Calculated properties

r2SCAN predicts that SnGe2O6 in P42/mnm has a ΔHf of -1.8 eV per atom.